Simulation summary

* RbSeS4 [No. 2]: r²SCAN+rVV10 Rb 4p orbital occupancy per atom 6.0, VBM-referenced center of mass of the occupied Rb 4p partial DOS -11.08 eV, Se 4p orbital occupancy per atom 3.9, VBM-referenced center of mass of the occupied Se 4p partial DOS -4.04 eV, S 3p orbital occupancy per atom 4.3, VBM-referenced center of mass of the occupied S 3p partial DOS -3.75 eV